{"formula": "RhIrB₂", "sg": "No. 187", "xc": "phonons alone in PBEsol, at 300 K", "electron MFP at 300 K [nm]": 27.8}
{"formula": "Lu₂IrH₂", "sg": "No. 139", "xc": "phonons alone in PBEsol, at 300 K", "electron MFP at 300 K [nm]": 20.9}
{"formula": "YSiH", "sg": "No. 63", "xc": "phonons alone in PBEsol, at 300 K", "electron MFP at 300 K [nm]": 19.4}
{"formula": "CsAuZn", "sg": "No. 129", "xc": "phonons alone in PBEsol, at 300 K", "electron MFP at 300 K [nm]": 7.5}